{"formula": "elementary step Co(CH3C(O)CHC(CH2)O)* ⟶ Co* + CH3C(O)CHC(CH2)O* on Al/Co-terminated CoAl(110)", "xc": "harmonic transition-state theory on RPBE//rev-vdW-DF2", "remark": "the saddle has no imaginary mode on a rigid slab; the program warned about an electronic state", "log₁₀ of the forward rate constant kf (s⁻¹) at 200 °C": 2.0, "log₁₀ of the forward rate constant kf (s⁻¹) at 300 °C": 3.7, "log₁₀ of the forward rate constant kf (s⁻¹) at 400 °C": 4.9}
{"formula": "amorphous In-Ga-Zn oxide (In:Ga:Zn = 2:3:1)", "case": "Ga atom (neighbours O at 1.81, 1.83 and 1.90 Å; H at 1.59 Å; nearest metal Ga at 3.07 Å; 1.59 Å from the defect) at interstitial H (charge -1; as H on metal; nearest metals Ga at 1.6 Å, In at 2.2 Å, Ga at 3.0 Å, Zn at 3.0 Å and Ga at 3.3 Å)", "xc": "HSE06 on r2SCAN geometries", "remark": "such values missed their lab check; a learned potential made the glass; usually not the lowest form at this charge; includes a lasting rearrangement of the glass", "nuclear quadrupole coupling constant C_Q of ⁷¹Ga [MHz]": 12.6, "EFG asymmetry parameter η": 0.39}
{"formula": "Al vacancy on the Al-terminated (101) surface of D0_22 Al3V", "case": "ideal bulk truncation, energetically most favorable termination", "xc": "PBEsol + transition-state theory with r2SCAN vibrations", "remark": "the same calculation in r2SCAN missed its lab check on pure metals' adatoms; a lower form of the defect may exist; this ideal face wouldn't be stable in equilibrium", "log10[Dd (cm²/s)] across [010] at T = 300 °C": -9.5, "log10 of the surface diffusion coefficient for mass transport times layer thickness, δD_s in cm³/s, at 100 °C across [010] for the stoichiometric crystal": -27.1, "log10 of the surface diffusion coefficient for mass transport times layer thickness, δD_s in cm³/s, at 300 °C across [010] for the stoichiometric crystal": -20.9, "log10 of the surface diffusion coefficient for mass transport times layer thickness, δD_s in cm³/s, at 400 °C across [010] for the stoichiometric crystal": -19.1}
{"formula": "Zn-site-doped InGaZnO4 (R3m, Be/(Be + Zn) = 6.25 at.%, N_Be = 7.7×10²⁰ cm⁻³)", "case": "crystal with separate Ga and Zn layers, neutral dopants in a periodic supercell, undoped r2SCAN lattice parameters, without SOC", "xc": "LAK on r2SCAN geometries", "remark": "the same calculation in HSE06 missed its lab check", "calculated doping-induced band gap change between the host-like band edges [eV]": 0.038}
{"formula": "amorphous phase of In-Ga-Zn-O with 4:1:1 cation stoichiometry", "case": "Ga atom (bonded to 5 O; 3.93 Å from the defect) at interstitial H (charge -1; as a hydroxyl; nearest metals In at 2.4 Å, In at 2.5 Å, In at 2.8 Å, In at 2.9 Å and In at 2.9 Å)", "xc": "r²SCAN", "remark": "such values missed their lab check; a learned potential made the glass; it may ionize in a larger cell; metals trap two of the electrons, and in HSE06 such forms are almost never as stable as charge +1; includes a lasting rearrangement of the glass; the sign means little, as η is near 1", "nuclear quadrupole coupling constant C_Q of ⁷¹Ga [MHz]": -16.2, "EFG asymmetry parameter η": 0.91}
{"formula": "B2 OsAl", "case": "r2SCAN lattice parameters and atomic positions", "xc": "r2SCAN + SOC + Boltzmann transport with a constant mean free path", "remark": "not checked against measurements", "[ρ(B) − ρ(0)]/ρ(0) (orbital, B ⊥ J, mean of three axes, Bλ = 100 T nm) [%]": 0.22, "[ρ(B) − ρ(0)]/ρ(0) (orbital, B ⊥ J, mean of three axes, Bλ = 1000 T nm) [%]": 12, "longitudinal orbital MR (three-axis average, field × mean free path = 100 T nm) [%]": 0.035, "longitudinal orbital MR (three-axis average, field × mean free path = 1000 T nm) [%]": 1.4}
{"formula": "amorphous ternary oxide containing indium and zinc in a mole ratio of 1 to 1", "case": "O atom (bonded to 2 In and 2 Zn at 2.02 to 2.34 Å), undefected host, quenched structure no. 3", "xc": "r2SCAN with semicore states", "remark": "such values missed their lab check; a learned potential made the glass", "oxygen-17 quadrupolar coupling C_Q [MHz]": -2.64}
{"formula": "monoclinic HfO2", "sg": "P21/c", "case": "As on O's site, on the O site with 4 Hf neighbours at a mean 2.20 Å, net spin 0 μB at charge +5 and 1 μB at charge +4, in a metastable form at charge +5", "xc": "HSE06 + one-dimensional multiphonon theory", "remark": "it has rearranged away from the named sites; one charge is never the lowest (negative U); an unsure charge correction; the host also self-traps holes; the repulsion is overstated; such values missed their lab check badly, and real capture can be far faster", "hole-capture cross section of the +4 charge state at 300 K, direct multiphonon process [cm²]": 1.4e-23, "hole-capture cross section of the +4 charge state at 450 K, direct multiphonon process [cm²]": 2.4e-22, "direct multiphonon hole capture coefficient at 300 K for the defect in charge state +4 [cm³/s]": 9.5e-17, "thermal activation energy of σp near 300 K, hole capture by the defect in charge state +4 [eV]": 0.20}
{"formula": "polar Pca2₁ HfO2 containing Cr on 18.8% of cation sites together with compensating O-site vacancies on 4.69% of O sites", "case": "zero external stress, random alloy modelled by one Hf26Cr6O61 SQS", "xc": "r2SCAN+rVV10", "remark": "not checked against measurements", "lattice parameter a [Å]": 5.176, "b lattice parameter [Å]": 4.998, "c-axis lattice constant [Å]": 5.021}
{"formula": "Rh(CH3C(O)CHC(CH2)O)(C2H4)2 on Rh(111)", "xc": "optB88-vdW//rev-vdW-DF2", "remark": "the same calculation in rev-vdW-DF2 missed its lab check", "ΔE_form (ref. Rh(s), CH4(g), H2O(g), H2(g)) [eV]": 7.59}
{"formula": "the aqueous oxidation of the Ge-Si bond of GeH(GeH3)2-SiH3 (a cluster model of SiGe) by HO2⁻", "case": "3 further explicit waters, etchant at 1 mol/L, multistep oxidation", "xc": "ωB97M-V/C-PCM//B3LYP-D4", "remark": "this method missed its lab check; the vibrations don't confirm a saddle", "Gibbs free energy of TS2 (Ge–Si bond cleavage) relative to the separated reactants at 25 °C [kJ/mol]": 19.8}
{"formula": "gaseous tris(methylcyclopentadienyl)scandium (Sc(MeCp)3)", "case": "C atom (bonded to 3 H and C; one of 3 alike), free molecule", "xc": "RPBE ΔSCF on r2SCAN+rVV10 geometries", "remark": "its lab check passed, but lacked some of these elements", "vacuum-referenced C 1s core-level binding energy calibrated against one experimental peak [eV]": 290.43, "C 1s XPS peak shift in binding energy, referenced to C with 4 bonded H neighbours in CH4 vapour [eV]": -0.41}
{"formula": "Mg5Ga2", "sg": "Ibam", "case": "r2SCAN structure, axes c < a < b", "xc": "LAK", "G/A (ballistic) across (001) [×10¹⁵ S/m²]": 0.496, "G/A (ballistic) across (100) [×10¹⁵ S/m²]": 0.470, "G/A (ballistic) across (010) [×10¹⁵ S/m²]": 0.503, "G/A (ballistic) across (110) [×10¹⁵ S/m²]": 0.494, "G/A (ballistic) across (101) [×10¹⁵ S/m²]": 0.499, "G/A (ballistic) across (011) [×10¹⁵ S/m²]": 0.496}
{"formula": "bare W(110) versus amorphous SiO2 with 4.1 OH per nm²", "case": "initial uptake of (cyclopentadienyl)tris(dimethylamido)hafnium after the inhibitor acetylacetone (enol) (100 Pa; a layer with a one-molecule gap in each cell wherever it stays), precursor at 10 Pa", "xc": "transition-state theory on optB88-vdW//r2SCAN+rVV10 (no better than guessing on published processes)", "remark": "r2SCAN+rVV10 missed its lab check on sticking probabilities; first steps on ideal surfaces, not a film's selectivity; one patch of a glass that a learned potential made; the limits are for a further step that takes 1 s or no time; the slab has a lower form; this approach missed its lab check on selectivity; uptake on W(110) may be too high", "log10 uptake-rate ratio, W(110) over SiO2, at 150 °C (lower bound)": -1.8, "upper bound of log_10(r_W(110)/r_SiO2), r = uptake rate, at 150 °C": 0.0}
{"formula": "gaseous Sn(OH)3", "xc": "ωB97M-V//PBE0-D3(BJ)", "spin multiplicity 2S+1 of the electronic ground state": 2}
{"formula": "amorphous InGaZnO4 of low density (5.24 g/cm³)", "case": "Ga atom (bonded to 4 O at 1.82 to 1.89 Å) (the 2nd highest in coupling of 3 such), defect-free, quenched sample 7", "xc": "r2SCAN with semicore states", "remark": "such values missed their lab check; a learned potential made the glass", "nuclear quadrupole coupling constant C_Q of ⁷¹Ga [MHz]": 21.1}
{"formula": "otherwise H-covered Si(110)", "case": "band of the Si-H stretch of SiH bonded to three Si (one mode per cell) at the reacting site before the step SiH3CH3(g) → SiH2CH3* + H* (at two bonded surface atoms (bare Si and bare Si)), 1.3 nm² cell", "xc": "PBEsol", "harmonic frequency ω [cm^-1]": 2091}
{"formula": "ordered Hf0.5Zr0.5O2", "sg": "Pc", "case": "Cu_Hf, polar orthorhombic phase, Hf and Zr in alternate (001) planes, charge -2, spin 1/2, about C1 symmetry, nucleus: Cu with 5 O at 1.99 to 2.21 Å, part of the defect and with the most spin", "xc": "HSE06", "remark": "transition-metal guests' couplings missed their lab check; the orbital term is left out, and may be large", "anisotropic part (A∥ − A_iso)/2 of the ⁶³Cu hyperfine interaction [MHz]": -297}
{"formula": "an isolated pair of neutral Br and Re atoms", "case": "lowest electronic state found, the interaction energy over the bare nuclei's repulsion", "xc": "scalar-relativistic r2SCAN", "remark": "not checked against measurements; lacks spin-orbit coupling, which matters here", "screening function Φ(R = 1.1 Å)": 0.00389, "screening function Φ(R = 1.2 Å)": 0.00269, "screening function Φ(R = 1.3 Å)": 0.00185, "screening function Φ(R = 1.4 Å)": 0.00126, "screening function Φ(R = 1.5 Å)": 0.000838, "screening function Φ(R = 1.6 Å)": 0.000523}
{"formula": "reaction Ir(EtCp)(CO)2* + O* → Ir(CO)2* + cyclo[C(CH2CH3)(O)CHCHCHCH]* on Ir(111)", "xc": "rev-vdW-DF2", "remark": "this method missed its lab check; the saddle is only one stage's, and another may be higher; a lower path, on which other bonds change too, may exist; a much lower path may exist; DFT didn't follow the whole path", "ΔE‡ from the separately adsorbed reactants [eV]": 1.50}
{"formula": "gaseous Ti(OMe)4", "case": "name: tetramethoxotitanium", "xc": "B2GP-PLYP-D3(BJ)//ωB97X-D3(BJ)", "remark": "not checked against measurements", "vertical ionisation energy (VIE) [eV]": 9.72, "adiabatic ionization energy [eV]": 8.82, "adiabatic electron affinity [eV]": 0.16, "VDE of the anion [eV]": 0.96}
{"formula": "amorphous ternary oxide containing indium and gallium in a mole ratio of 1 to 5", "case": "O atom (neighbours Ga at 1.84 Å (which has 3 O), Ga at 1.89 Å (4 O), Ga at 1.99 Å (5 O); 2.83 Å from the defect) at an O vacancy (charge +1; the missing O was bonded to 3 Ga; nearest metals Ga at 1.8 Å, Ga at 1.8 Å, Ga at 2.0 Å, Ga at 3.3 Å and Ga at 3.5 Å)", "xc": "HSE06 on r2SCAN geometries", "remark": "a learned potential made the glass; this form is never the stable one in HSE06", "local s spin magnetization inside the PAW sphere [electrons]": 0.006, "on-site p spin magnetisation within the PAW radius [electrons]": 0.045}
{"formula": "silicon carbide", "sg": "F-43m", "case": "under (111)[-1-12] shear, all other stress components relaxed", "xc": "r²SCAN", "strain normal to the shear plane at 1.4% shear strain [%]": 0.0, "strain normal to the shear plane at 3.5% shear strain [%]": 0.0, "strain normal to the shear plane at 7% shear strain [%]": 0.1, "strain normal to the shear plane at 10.5% shear strain [%]": 0.3, "strain normal to the shear plane at 14% shear strain [%]": 0.6, "strain normal to the shear plane at 17.5% shear strain [%]": 1.0}
{"formula": "rocksalt AlN with O on 6.25% of the anion sites and compensating vacancies on 2.08% of the cation sites", "case": "supercell of Al47N45O3, σij = 0 for all components", "xc": "HSE06 on r2SCAN+rVV10 geometries", "remark": "this method missed its lab check", "calculated Eg (counting any defect levels) [eV]": 6.06}